Computed values

wurtzite GaN (P63mc), B on Ga's site next to a vacancy of Ga, charge -2, C1 symmetry, local vibrational mode: the highest of 5 found about its light atoms by r2SCAN meta-GGA (remark: the defect has a further local mode, which wasn't calculated) → harmonic vibrational wavenumber 806 cm⁻¹, ω_harm (defect B: ¹¹B → ¹⁰B) 827 cm⁻¹, harmonic vibrational frequency with one ¹⁴N atom 1.59 Å from the defect's B replaced by ¹⁵N 802 cm⁻¹
monoclinic ZrO₂ (P2₁/c, monoclinic), F–Al defect pair (F_O–Al_Zr), charge +1, spin 1/2, on the O site with 3 Zr at a mean 2.09 Å, about C1 symmetry, nucleus: O with 4 Zr at 2.15 to 2.32 Å, 2.55 Å from the atom with the most spin by DD-PBE0 on HSE06 geometries (remark: a lower, rearranged state exists) → ¹⁷O A_iso -5.31 MHz, A_dip(¹⁷O) (A∥ = A_iso + 2A_dip) -3.91 MHz, nuclear quadrupole coupling constant of ¹⁷O -0.86 MHz, site spin magnetisation (Voronoi-cell integration) 0.020 electrons
the reaction N2H4* → 2 NH2* on Rh(211) precovered with 2.8 CH2CHCH2 per nm², 1.07 nm² cell by RPBE//rev-vdW-DF2 (remark: not checked against measurements) → ΔE of reaction with adsorbates at infinite separation -1.37 eV
gas-phase dissociative ionization e⁻ + Fe(CO)4(PMe3) → Fe(CO)4⁺ + PMe3 + 2 e⁻ by PBE0-D3(BJ)//ωB97X-D3(BJ) (remark: not checked against measurements; the double hybrid and the other functionals disagree; a ground state's spin is unsure) → thermodynamic threshold energy at 0 K 9.38 eV